Calculated properties

1. demicheleite-(Br) (BiSBr) in Pnma, +3% biaxial strain in the (100) plane, other dimensions held: PBE+D3(BJ) average nearest-neighbor distance 2.761 Å, shortest Bi nearest-neighbour distance 2.615 Å, longest Bi bond length in the first coordination shell 3.052 Å
2. H3Cu2O3Br in R-3m, No. 166, using the H3Cu2O3Cl cell parameters: r²SCAN average nearest-neighbor distance 1.332 Å, mean distance between the bromine site and the 3 closest atoms 2.097 Å
3. SnSi2O6 in C2, No. 5, using the GeSi2O6 cell parameters: r²SCAN average nearest-neighbor distance 1.649 Å, mean distance between the tin site and the 4 closest atoms 1.928 Å
4. vaterite calcium carbonate (Ama2 model), (001)-plane biaxial strain: +2%, cell clamped out of plane: PBE average nearest-neighbor distance 1.520 Å, shortest Ca nearest-neighbour distance 2.395 Å, longest Ca bond length in the first coordination shell 2.490 Å
5. PtCu3Sn4 in P2/m, No. 10, (010)-plane biaxial strain: +2%, cell clamped out of plane: PBE average nearest-neighbor distance 2.711 Å, shortest Sn nearest-neighbour distance 2.751 Å, longest Sn bond length in the first coordination shell 2.816 Å
6. HfTi3Si4 in Pm, No. 6, (001)-plane biaxial strain: -4.5%, cell clamped out of plane: PBE average nearest-neighbor distance 2.421 Å, shortest Si nearest-neighbour distance 2.326 Å, longest Si bond length in the first coordination shell 2.802 Å
7. rutile zinc fluoride: PBE (remark: doubtful) average nearest-neighbor distance 2.062 Å
8. NaMoC3 in Pm-3m, No. 221, using the NaMoO3 cell parameters: LDA average nearest-neighbor distance 2.077 Å, mean distance between the carbon site and the 2 closest atoms 1.918 Å
9. B7N4P3 in R3m, No. 160, (0001)-plane biaxial strain: +1.5%, cell clamped out of plane: PBEsol average nearest-neighbor distance 1.664 Å, shortest P nearest-neighbour distance 1.831 Å, longest P bond length in the first coordination shell 1.972 Å
10. TiCr2Ga6 in C222, on the lattice of TiCr2Si6: PBE average nearest-neighbor distance 2.446 Å, average distance from the Ga site to its first coordination shell 2.685 Å
11. Ta3Co8Al in R3m, on the lattice of Ta3Ru8Al: PBEsol average nearest-neighbor distance 2.593 Å, mean distance between the cobalt site and the 6 closest atoms 2.515 Å
12. Mg5Cd2O7 in C2/m, No. 12, (001)-plane biaxial strain: -3%, cell clamped out of plane: PBEsol average nearest-neighbor distance 2.052 Å, shortest Mg nearest-neighbour distance 1.999 Å, longest Mg bond length in the first coordination shell 2.221 Å
13. MgCd2Se3 in Cmc21, on the lattice of MgCd2S3: r²SCAN average nearest-neighbor distance 2.482 Å, mean distance between the selenium site and the 4 closest atoms 2.515 Å
14. Sc2GaAl2N5 in R-3m, No. 166, using the Sc2InAl2N5 cell parameters: PBEsol average nearest-neighbor distance 2.160 Å, mean distance between the gallium site and the 6 closest atoms 2.183 Å
15. Sr3Zr2O7 in I4/mmm, No. 139, using the Sr3Ru2O7 cell parameters: PBE average nearest-neighbor distance 2.124 Å, mean distance between the zirconium site and the 6 closest atoms 2.011 Å
16. NiBNP in P-6m2, No. 187, (0001)-plane biaxial strain: +2.4%, cell clamped out of plane: rev-vdW-DF2 average nearest-neighbor distance 1.861 Å, shortest P nearest-neighbour distance 1.861 Å, longest P bond length in the first coordination shell 1.861 Å
17. NbMnCoAl in F-43m, -1.5% biaxial strain in the (001) plane, other dimensions held: PBEsol average nearest-neighbor distance 2.524 Å, shortest Co nearest-neighbour distance 2.524 Å, longest Co bond length in the first coordination shell 2.524 Å
18. chromium diselenide, atomically thin sheet, +2% in-plane uniaxial strain perpendicular to the shortest lattice vector: PBE average nearest-neighbor distance 2.489 Å, thickness between the outermost atoms 2.959 Å, shortest Se nearest-neighbour distance 2.489 Å, longest Se bond length in the first coordination shell 2.504 Å, lateral strain ε_lat (in-plane) -0.675 %
19. PbSrHf2O6 in Amm2, No. 38, using the BaSrHf2O6 cell parameters: LDA average nearest-neighbor distance 2.116 Å, mean distance between the lead site and the 12 closest atoms 2.934 Å
20. CuInF4 in C2/m, No. 12, (001)-plane biaxial strain: -2.4%, cell clamped out of plane: PBEsol average nearest-neighbor distance 2.048 Å, shortest In nearest-neighbour distance 2.062 Å, longest In bond length in the first coordination shell 2.149 Å
21. Pb3CdSSe3 in R3m, +2% biaxial strain in the (0001) plane, other dimensions held: PBEsol average nearest-neighbor distance 2.970 Å, shortest Cd nearest-neighbour distance 2.891 Å, longest Cd bond length in the first coordination shell 2.891 Å
22. TiPbS2Se2 in P3m1, on the lattice of TiSnS2Se2: rev-vdW-DF2 average nearest-neighbor distance 2.602 Å, mean distance between the lead site and the 6 closest atoms 2.724 Å
23. Sn2SiS6, atomically thin sheet: PBE average nearest-neighbor distance 2.409 Å, thickness between the outermost atoms 2.842 Å, cell parameter a 6.184 Å, mean distance between the silicon site and the 6 closest atoms 2.360 Å
24. cubic barium calcium tungstate, (001)-plane biaxial strain: +1.6%, cell clamped out of plane: PBEsol average nearest-neighbor distance 2.181 Å, shortest Ca nearest-neighbour distance 2.266 Å, longest Ca bond length in the first coordination shell 2.318 Å
25. LaAgCu in P-6m2, No. 187, sheared by +1.5% between the [1-100] and [11-20] axes: PBE average nearest-neighbor distance 2.840 Å, shortest Ag nearest-neighbour distance 2.639 Å, longest Ag bond length in the first coordination shell 2.649 Å
26. Cu2MnBr6, atomically thin sheet, using the Cu2ReBr6 cell parameters: PBE average nearest-neighbor distance 2.375 Å, thickness between the outermost atoms 2.975 Å, mean distance between the manganese site and the 6 closest atoms 2.517 Å
27. TiMo2ReS8 in P-6m2, No. 187, sheared by +1.5% between the [11-20] and [1-100] axes: rev-vdW-DF2 average nearest-neighbor distance 2.408 Å, shortest Re nearest-neighbour distance 2.389 Å, longest Re bond length in the first coordination shell 2.394 Å
28. ditungsten nitride in P-31m, No. 162, using the Ta2N cell parameters: PBE average nearest-neighbor distance 2.131 Å, mean distance between the tungsten site and the 3 closest atoms 2.161 Å
29. AlCu in P-6m2, No. 187, using the TiCu cell parameters: LDA average nearest-neighbor distance 2.606 Å, mean distance between the aluminum site and the 12 closest atoms 2.653 Å
30. bismuthinite (bismuth sulfide) in Pnma, No. 62, using the Bi2Se3 cell parameters: PBE+D3(BJ) average nearest-neighbor distance 2.660 Å, average distance from the S site to its first coordination shell 2.711 Å
31. NbRu3O8 in Cmmm, -4.5% uniaxial strain along [100], other dimensions held: PBE average nearest-neighbor distance 1.935 Å, shortest Ru nearest-neighbour distance 1.833 Å, longest Ru bond length in the first coordination shell 2.034 Å
32. CdIn4As4S in R3m, +1.5% biaxial strain in the (10-10) plane, other dimensions held: r²SCAN average nearest-neighbor distance 2.623 Å, shortest As nearest-neighbour distance 2.636 Å, longest As bond length in the first coordination shell 2.693 Å